Computed values

Compound & Space group & System & Method & Result \\
\hline
IrPtAl2 & P-3m1 & 3 + 3 superlattice & r2SCAN & density 13.15 g/cm³; mean distance to the nearest neighbour 2.585 Å; lattice constant a 4.277 Å; lattice constant c 10.56 Å; mean distance from Ir to its 8 nearest neighbours 2.616 Å; mean distance from Pt to its 8 nearest neighbours 2.636 Å \\
monoclinic CaBiSbO$_4$ & C2/m & periodic 2/2 multilayer & PBEsol & density 6.262 g/cm³; mean distance to the nearest neighbour 2.146 Å; lattice constant a 11.08 Å; lattice constant b 3.498 Å; lattice constant c 12.98 Å; β of the conventional cell 113.5 ° \\